amorphous In-Zn oxide (In:Zn = 1:5), Zn atom (bonded to 4 O; to 5 O without the defect; 2.35 Å from the defect) at an O vacancy with one H 2.6 Å away (charge +1; as H on metal; the missing O was bonded to 1 In and 3 Zn; the metals nearest to the vacant site are Zn at 2.4 Å, Zn at 2.6 Å, Zn at 2.7 Å, In at 2.9 Å and Zn at 3.1 Å) | HSE06 on r2SCAN geometries (remark: such values missed their lab check; a learned potential made the glass; includes a lasting rearrangement of the glass; the sign means little, as η is near 1) | quadrupole coupling C_Q of ⁶⁷Zn 19.2 MHz
amorphous phase of In-Ga-Zn-O with 3:2:1 cation stoichiometry, Zn atom (bonded to 5 O at 1.97 to 2.16 Å), quenched structure 4, no defects | LAK on r2SCAN geometries (remark: such values missed their lab check; a learned potential made the glass) | quadrupole coupling C_Q of ⁶⁷Zn 8.7 MHz
amorphous phase of In-Ga-Zn-O with 1:3:6 cation stoichiometry, Zn atom (bonded to 4 O at 1.94 to 1.95 Å), quenched structure 6, no defects | LAK on r2SCAN geometries (remark: such values missed their lab check; a learned potential made the glass) | quadrupole coupling C_Q of ⁶⁷Zn 14.9 MHz
amorphous In-Zn-O with In:Zn = 1:3, Zn atom (bonded to 4 O at 1.93 to 1.98 Å), quenched structure 6, no defects | LAK on r2SCAN geometries (remark: such values missed their lab check; a learned potential made the glass) | quadrupole coupling C_Q of ⁶⁷Zn 15.5 MHz
amorphous Ga-Zn-O with Ga:Zn = 1:1, Zn atom (bonded to 5 O; 3.78 Å from the defect) at an O vacancy holding two H (charge +2; as one H on metal and a hydroxyl; the missing O was bonded to 2 Ga and 1 Zn; nearest metals Ga at 1.8 Å, Zn at 2.2 Å, Ga at 2.9 Å, Zn at 3.1 Å and Ga at 3.2 Å) | HSE06 on r2SCAN geometries (remark: such values missed their lab check; a learned potential made the glass) | quadrupole coupling C_Q of ⁶⁷Zn 18.8 MHz
amorphous In-Zn-O with In:Zn = 1:2, Zn atom (bonded to 4 O; 2.88 Å from the defect) at an O vacancy holding two H (charge 0; as two H on metals; the missing O was bonded to 1 In and 3 Zn; nearest metals Zn at 1.9 Å, Zn at 2.0 Å, In at 2.1 Å, Zn at 2.7 Å and Zn at 2.9 Å) | LAK on r2SCAN geometries (remark: such values missed their lab check; a learned potential made the glass) | quadrupole coupling C_Q of ⁶⁷Zn 46.3 MHz
amorphous Ga-Zn-O with Ga:Zn = 1:2, Zn atom (bonded to 5 O; 3.80 Å from the defect) at interstitial H (charge -1; as H on metal; nearest metals Zn at 1.6 Å, Zn at 2.0 Å, Zn at 2.4 Å, Ga at 2.5 Å and Ga at 2.9 Å) | HSE06 on r2SCAN geometries (remark: such values missed their lab check; a learned potential made the glass; usually not the lowest form at this charge; includes a lasting rearrangement of the glass) | quadrupole coupling C_Q of ⁶⁷Zn -9.2 MHz
amorphous Ga-Zn-O with Ga:Zn = 1:5, Zn atom (bonded to 4 O; to 5 O without the defect; 2.44 Å from the defect) at interstitial H (charge -1; as H on metal; nearest metals Zn at 1.6 Å, Zn at 1.7 Å, Zn at 2.4 Å, Zn at 2.4 Å and Zn at 3.0 Å) | HSE06 on r2SCAN geometries (remark: such values missed their lab check; a learned potential made the glass; usually not the lowest form at this charge) | quadrupole coupling C_Q of ⁶⁷Zn 26.7 MHz
amorphous In-Ga-Zn oxide (In:Ga:Zn = 2:1:2), Zn atom (bonded to 4 O; 3.54 Å from the defect) at interstitial H (charge -1; as a hydroxyl; nearest metals Zn at 2.4 Å, Zn at 2.5 Å, In at 2.7 Å, In at 2.9 Å and In at 3.0 Å) | r²SCAN (remark: such values missed their lab check; a learned potential made the glass; it may ionize in a larger cell; metals trap two of the electrons, and in HSE06 such forms are almost never as stable as charge +1; includes a lasting rearrangement of the glass) | quadrupole coupling C_Q of ⁶⁷Zn 21.5 MHz | field-gradient asymmetry η 0.43
amorphous InGaZnO4 (cooled at 3 K/ps), Zn atom (bonded to 4 O; 2.72 Å from the defect) at an O vacancy with one H 3.7 Å away (charge -1; as H on metal; the missing O was bonded to 1 In, 1 Ga and 2 Zn; the metals nearest to the vacant site are Ga at 1.2 Å, Ga at 1.7 Å, Ga at 2.8 Å, Zn at 3.0 Å and In at 3.3 Å) | r²SCAN (remark: such values missed their lab check; a learned potential made the glass; it may ionize in a larger cell; metals trap two of the electrons, and in HSE06 such forms are almost never as stable as charge +1; the sign means little, as η is near 1) | quadrupole coupling C_Q of ⁶⁷Zn 19.5 MHz | field-gradient asymmetry η 0.94